α-cristobalite SiO$_{2}$(101) slab bearing 4.9 single silanols (≡Si-OH) per square nanometer of surface, band of the bend of OH bonded to B (mixed with the symmetric B-O stretch of OH bonded to B; the 3rd highest in wavenumber of 3 such; one mode per cell) at the reacting site before the step B-O-H* + Hf(NMe2)4 → B-O-Hf(NMe2)3* + HNMe2 (earlier: BCl3 binds at O-H and loses Cl as HCl, then H2O replaces the grafted group's Cl with OH, releasing HCl (twice)), 1.6 nm² cell
functional: rev-vdW-DF2
remark: such values missed their lab check in r2SCAN+rVV10
harmonic wavenumber: 967 cm-1